Calculated properties

Within RPBE on r²SCAN+rVV10 geometries, a shorted capacitor of wurtzite Al0.67Sc0.33N (0001) between Rh(111) electrodes (8 cation planes thick, ordered alloy with zigzag chains of the rarer cation, fcc Rh strained to fit the film, abrupt single-domain model, polarized from bottom to top, with one N moved from the film's outermost layer into the electrode at the top interface, one per 83 Å², neutral cell) (remark: not checked against measurements) is found to have a ΔE for N transfer (film → electrode) of 2.65 eV.
polar orthorhombic (Pca21) Hf0.5Zr0.5O2 with Ce on 12.5% of the cation sites (uniform switching with polar-spacer interchange, (001) film, ε_biax = -2%, one quasirandom Hf14Zr14Ce4O64 cell) was studied in r²SCAN+rVV10 (remark: not checked against measurements), where its ferroelectric switching barrier equals 40.0 meV per formula unit, its ΔE between final and initial polarization states, E_final − E_initial, with dopants kept on their original sites equals 6.9 meV per formula unit and its Ps along c (ΔP/2) equals 53.5 μC/cm².
The ligand transfer O* + BF3 → O-BF2* + F*, which hands F to a top Zn atom (originally bonded to 3 O) on bare wz-ZnO(10-10) (surface unit cell of 1.34 nm²) was studied in ωB97M-V//r²SCAN+rVV10 (remark: not checked against measurements; a higher saddle may lie on the way; the saddle covers only a later part of the step), where its saddle-point energy relative to the separated reactants equals -1.46 eV.
An In atom (bonded to 6 O; 3.63 Å from the defect) at interstitial H (charge -1; as H on metal; nearest metals In at 1.9 Å, In at 1.9 Å, Ga at 2.6 Å, In at 3.2 Å and Ga at 3.3 Å) in In-Ga-O in the amorphous phase (In:Ga at. ratio 2:1) was studied in HSE06 on r²SCAN geometries (remark: such values missed their lab check, which had only other elements; a learned potential made the glass; usually not the lowest form at this charge; includes a lasting rearrangement of the glass), where its ¹¹⁵In quadrupolar coupling constant C_Q equals 96 MHz.
Within DFT-r2SCAN, a Ga atom (bonded to 4 O; 3.10 Å from the defect) at an O vacancy with one H 3.2 Å away (charge -1; as H on metal; the missing O was bonded to 3 Ga; the metals nearest to the vacant site are Ga at 1.6 Å, In at 1.8 Å, Ga at 2.1 Å, Ga at 3.1 Å and Ga at 3.4 Å) in In-Ga-O in the amorphous phase (In:Ga at. ratio 1:5) (remark: such values missed their lab check; a learned potential made the glass; metals trap two of the electrons, and in HSE06 such forms are almost never as stable as charge +1; the sign means little, as η is near 1) is found to have a C_Q(⁷¹Ga) of 22.8 MHz and an electric-field-gradient (EFG) asymmetry η of 0.96.
Within PBE0-D3(BJ)/SMD//B3LYP-D4, the cleavage of the Si–O bond by aqueous F⁻ in the Si(OH)F2-OSiH3 cluster model of SiO2 (4 added explicit waters, c(etchant) = 1 mol/L, along the associative path) (remark: this method missed its lab check) is found to have a ΔGRC relative to isolated reactants (T = 25 °C) of 6.9 kJ mol⁻¹, a free energy of intermediate 1 (adduct) at 25 °C with respect to the separated reactants of -14.5 kJ mol⁻¹, a relative free energy of TS2 at 25 °C (Si-O bond formation, separated reactants taken as zero) of 18.5 kJ mol⁻¹, a ΔG of the second intermediate vs. separated reactants (adduct, 25 °C) of 19.1 kJ mol⁻¹, a G(TS3, 2 H transfers) − ΣG(isolated reactants) at 25 °C of 44.7 kJ mol⁻¹ and a Gibbs energy of the third reaction intermediate (adduct) minus the summed Gibbs energies of the individual reactants at 25 °C of 46.8 kJ mol⁻¹.
polar orthorhombic (Pca21) Hf0.5Zr0.5O2 with Se on 1.56% of the anion sites (stress-free, one quasi-random Hf16Zr16O63Se cell) was studied in DFT-r2SCAN (remark: not checked against measurements), where its a lattice parameter equals 5.278 angstrom, its lattice parameter b equals 5.083 angstrom and its cell parameter c equals 5.104 angstrom.
A tantalum substitutional on indium (Ta_In) in indium(III) nitride (InN) (q = +2, defect density 1×10²⁰ cm⁻³, without phonon-carrier scattering) was studied in PBEsol (partly with r²SCAN force constants) + T-matrix and Boltzmann transport (remark: the same calculation in r2SCAN missed its lab check on dopants that give free carriers; the defect's scattering is probably a little low; from a small supercell, whose images affect the defect strongly; the host's gap nearly or wholly closes in this functional), where its defect contribution to the mean phonon scattering rate at 0.5 THz equals 0.016 ns⁻¹, its defect contribution to the mean phonon scattering rate at 1 THz equals 0.27 ns⁻¹, its defect contribution to the mean phonon scattering rate at 1.5 THz equals 1.5 ns⁻¹, its defect contribution to the mean phonon scattering rate at 2 THz equals 5.6 ns⁻¹, its defect contribution to the mean phonon scattering rate at 3 THz equals 21 ns⁻¹ and its defect contribution to the mean phonon scattering rate at 4 THz equals 23 ns⁻¹.
Within r²SCAN+rVV10//rev-vdW-DF2, an adlayer of C2H4 on Ir(100) (1.19 nm² cell) is found to have an adsorption energy per adsorbate averaged over the adlayer, 0.8 per square nanometre, negative if bound of -1.92 eV, an adsorption energy per adsorbate averaged over the adlayer, 1.7 per square nanometre, negative if bound of -1.91 eV, an adsorption energy per adsorbate averaged over the adlayer, 2.5 per square nanometre, negative if bound of -1.90 eV, an adsorption energy per adsorbate averaged over the adlayer, 3.4 per square nanometre, negative if bound of -1.89 eV, an adsorption energy per adsorbate averaged over the adlayer, 4.2 per square nanometre, negative if bound of -1.87 eV and an adsorption energy per adsorbate averaged over the adlayer, 5.0 per square nanometre, negative if bound of -1.78 eV.
Within DFT-r2SCAN, a Ga atom (bonded to 4 O; 2.73 Å from the defect) at an O vacancy (charge +2; the missing O was bonded to 2 Ga and 1 Zn; nearest metals Ga at 1.7 Å, Ga at 2.0 Å, Zn at 2.3 Å, Ga at 2.6 Å and Ga at 2.7 Å) in Ga-Zn-O in the amorphous phase (Ga:Zn at. ratio 1:1) (remark: such values missed their lab check; a learned potential made the glass) is found to have a C_Q(⁷¹Ga) of -19.8 MHz and an electric-field-gradient (EFG) asymmetry η of 0.83.
Within DFT-r2SCAN, a Zn atom (bonded to 4 O; 3.71 Å from the defect) at an O vacancy (charge +2; the missing O was bonded to 2 In and 2 Zn; nearest metals In at 2.2 Å, Zn at 2.2 Å, In at 2.4 Å, Zn at 2.5 Å and Zn at 3.2 Å) in In-Zn-O in the amorphous phase (In:Zn at. ratio 1:5) (remark: not checked against measurements; a learned potential made the glass; the structure isn't a minimum in HSE06; without the cell's charged background, about 0.2 eV higher per unit of positive charge; with the core hole its sign may differ) is found to have a Zn 1s binding energy shift in the initial-state approximation, relative to the Zn mean in the pristine film of -0.20 eV and an initial-state Zn 1s core-level shift (CLS) from the same atom's binding energy in the pristine structure of 0.27 eV.
Within harmonic transition-state theory on RPBE//rev-vdW-DF2, SiH2Cl2(a) → SiHCl2(a) + H(a) on Si-terminated t-WSi2(112) predosed to a coverage of 18.5 W atoms/nm² (1.24 nm² surface supercell) (remark: the surface itself rearranges; an adsorbed state may be short-lived; it may split as it lands; the layer is metastable; only an estimate, as no saddle converged; may be too fast, as any rise to the separated fragments isn't counted; a reactant or product has no intact minimum; further bonds break past the saddle) is found to have a log10 k_fwd (s⁻¹) at 200 °C of 12.7, a log10 k_fwd (s⁻¹) at 300 °C of 12.9 and a log10 k_fwd (s⁻¹) at 400 °C of 13.0.
Within ωB97M-V/C-PCM//B3LYP-D4, Hf-O bond breaking in the cluster Hf(OH)3-OY(OH)2(H2O), modelling doped or mixed HfO2, by H2O2 in aqueous solution, the O-O bond of H2O2 kept intact (3 additional explicit water molecules, 1 M etchant, pathway in which the metal first binds the incoming group) (remark: this method missed its lab check; includes the metal's uptake of water; the metal may hold too few waters; forms with a further bridge, which can be much lower, were left out) is found to have a ΔGRC relative to isolated reactants (T = 25 °C) of -135.3 kJ mol⁻¹, a Gibbs free energy of the first transition state (Hf-O bond formation and H transfer) relative to the separated reactants at 25 °C of -134.7 kJ mol⁻¹, a G_rel of the 1st intermediate (intact bond, new metal-bound group other than H2O, T = 25 °C, referenced to separated reactants) of -176.8 kJ mol⁻¹, a ΔG‡ of TS2 (2 H transfers) measured from the separated reactants at 25 °C of -161.7 kJ mol⁻¹, a Gibbs free energy of the second intermediate (bond intact, new non-water ligand on the metal) relative to the separated reactants at 25 °C of -179.4 kJ mol⁻¹ and a G(TS3, Hf-O breaking) − ΣG(isolated reactants) at 25 °C of -112.6 kJ mol⁻¹.
The band of the Si-O stretch of OH bonded to Si (mixed with the motion of the slab's own bonds; bend of CH bonded to two C and Ir; one mode per cell) at the reacting site after the step O-H* + Ir(MeCp)(chd) → O-Ir(chd)* + MeCpH (chd = 1,3-cyclohexadiene) on α-cristobalite SiO2(101) with 4.9 single silanols per nm² (1.6 nm² cell) was studied in DFT-PBEsol (remark: not checked against measurements; the product may have lower forms; rough, from few k-points), where its integrated IR absorption intensity per cell, summed over both in-plane polarisations equals 120 km/mol.
Within optB88-vdW//rev-vdW-DF2, the fragmentation of Ni(CH3N(CH3)CH2CHN(CH3)CH3)Cl2 into NiCl2 and CH3N(CH3)CH2CHN(CH3)CH3 (all adsorbed) on the aluminum-terminated (100) facet of NiAl (remark: the same calculation in rev-vdW-DF2 missed its lab check; the saddle has no imaginary mode on a rigid slab; an earlier saddle may be higher) is found to have an activation energy from the adsorbed reactant of 0.24 eV.
An In atom (bonded to 5 O; to 6 O without the defect; 2.46 Å from the defect) at an O vacancy (charge +2; the missing O was bonded to 4 In; nearest metals In at 2.3 Å, In at 2.4 Å, In at 2.5 Å, In at 2.6 Å and Ga at 3.5 Å) in amorphous oxide with a metal composition of In:Ga:Zn = 3:1:2 was studied in DFT-r2SCAN (remark: such values missed their lab check, which had only other elements; a learned potential made the glass; the sign means little, as η is near 1), where its ¹¹⁵In quadrupolar coupling constant C_Q equals -126 MHz and its electric-field-gradient (EFG) asymmetry η equals 0.90.